Calculated properties

Bis(tert-butylimido)bis(dimethylamido)molybdenum adsorbed on TiN(111), with a full layer of O in the places of the next N, and H on one O in three (1.62 nm² cell) was studied in optB88-vdW//r²SCAN+rVV10 (remark: not checked against measurements), where its molecular adsorption energy (negative if bound) equals -1.54 eV.

Within r²SCAN+rVV10, Mo(CO)6 adsorbed on a full inhibitor layer of 1-octanethiol (bound by OctSH → C8H17S* + ½ H2; 6.1 per nm²), less one molecule per cell, on clean (110) facet of W (slab cell with a surface area of 1.48 nm²) (remark: not checked against measurements) is found to have a molecular adsorption energy (negative if bound) of -0.34 eV.